DFT results

[HSE06 + SOC] CaAlTaO5 in C2/c, holes: Seebeck coefficient at 900 K and a carrier concentration of 1e+18 cm⁻³ = 821 μV/K, Seebeck coefficient at 900 K and a carrier concentration of 1e+19 cm⁻³ = 622 μV/K, Seebeck coefficient at 900 K and a carrier concentration of 1e+20 cm⁻³ = 424 μV/K, Seebeck coefficient at 900 K and a carrier concentration of 1e+21 cm⁻³ = 230 μV/K
[r2SCAN + SOC] MgHg2CdS4 (magnesium mercury cadmium sulfide) in I-42m, conduction electrons: Seebeck coefficient at 900 K and a carrier concentration of 1e+18 cm⁻³ = -401 μV/K, Seebeck coefficient at 900 K and a carrier concentration of 1e+19 cm⁻³ = -214 μV/K, Seebeck coefficient at 900 K and a carrier concentration of 1e+20 cm⁻³ = -78 μV/K
[r2SCAN + SOC] TeSe3O in P1, mobile holes (h⁺) (remark: The undoped crystal's own electrons and holes change the coefficient by 10 μV/K or more up to 10¹⁸ per cm³ at 900 K, and the second set's often at heavier doping and lower temperature too. Those values hang on the gap, and on giving electrons and holes the same relaxation time. r2SCAN usually makes a gap too narrow. HSE06 gives these bands a gap of 1.97 eV): Seebeck coefficient at 900 K and a carrier concentration of 1e+18 cm⁻³ = 734 μV/K, Seebeck coefficient at 900 K and a carrier concentration of 1e+19 cm⁻³ = 549 μV/K, Seebeck coefficient at 900 K and a carrier concentration of 1e+20 cm⁻³ = 351 μV/K, Seebeck coefficient at 900 K and a carrier concentration of 1e+21 cm⁻³ = 156 μV/K
[r2SCAN + SOC] PtP2O6 in Pmna, conduction electrons: Seebeck coefficient at 900 K and a carrier concentration of 1e+18 cm⁻³ = -804 μV/K, Seebeck coefficient at 900 K and a carrier concentration of 1e+19 cm⁻³ = -605 μV/K, Seebeck coefficient at 900 K and a carrier concentration of 1e+20 cm⁻³ = -406 μV/K, Seebeck coefficient at 900 K and a carrier concentration of 1e+21 cm⁻³ = -206 μV/K
[HSE06 + SOC] calcite-type AlBO3, mobile holes (h⁺): Seebeck coefficient at 900 K and a carrier concentration of 1e+18 cm⁻³ = 823 μV/K, Seebeck coefficient at 900 K and a carrier concentration of 1e+19 cm⁻³ = 625 μV/K, Seebeck coefficient at 900 K and a carrier concentration of 1e+20 cm⁻³ = 428 μV/K, Seebeck coefficient at 900 K and a carrier concentration of 1e+21 cm⁻³ = 239 μV/K
[r2SCAN + SOC] BaBeF4 (barium beryllium fluoride) in Pnma, mobile holes (h⁺) (remark: The holes are so heavy that they may hop rather than move in bands, which the calculation assumes): Seebeck coefficient at 900 K and a carrier concentration of 1e+18 cm⁻³ = 935 μV/K, Seebeck coefficient at 900 K and a carrier concentration of 1e+19 cm⁻³ = 737 μV/K, Seebeck coefficient at 900 K and a carrier concentration of 1e+20 cm⁻³ = 538 μV/K, Seebeck coefficient at 900 K and a carrier concentration of 1e+21 cm⁻³ = 340 μV/K
[r2SCAN + SOC] SrLa2S2F4 in I4/mmm, conduction electrons: Seebeck coefficient at 900 K and a carrier concentration of 1e+18 cm⁻³ = -591 μV/K, Seebeck coefficient at 900 K and a carrier concentration of 1e+19 cm⁻³ = -393 μV/K, Seebeck coefficient at 900 K and a carrier concentration of 1e+20 cm⁻³ = -198 μV/K, Seebeck coefficient at 900 K and a carrier concentration of 1e+21 cm⁻³ = -39 μV/K
[r2SCAN + SOC] paraelectric BaAl2O4, mobile holes (h⁺): Seebeck coefficient at 900 K and a carrier concentration of 1e+18 cm⁻³ = 835 μV/K, Seebeck coefficient at 900 K and a carrier concentration of 1e+19 cm⁻³ = 637 μV/K, Seebeck coefficient at 900 K and a carrier concentration of 1e+20 cm⁻³ = 438 μV/K, Seebeck coefficient at 900 K and a carrier concentration of 1e+21 cm⁻³ = 237 μV/K